revPBE gives InSn3 (space group No. 139) (remark: doubtful) an energy of mixing from In and Sn in the I4/mmm structure of -1.268 meV/atom.